copper (Fm-3m), (111) cleavage through a layer of substitutional Mg on Cu sites, Γ_Mg = 4.52 nm⁻² (1 per 4 primitive 2D cells), cell charge q = 0, cleaved between atomic planes spaced by 2.06 Å
functional: r2SCAN+rVV10 on r2SCAN geometries
remark: not checked against measurements
relaxed cleavage energy (sum over both faces): 3.18 J m-2

aluminium (Fm-3m), (111) cleavage through a layer of substitutional Zn on Al sites, Γ_Zn = 3.63 nm⁻² (1 per 4 primitive 2D cells), cell charge q = 0, cleaved between atomic planes spaced by 2.30 Å
functional: DFT (r2SCAN)
remark: not checked against measurements
relaxed cleavage energy (sum over both faces): 1.839 J m-2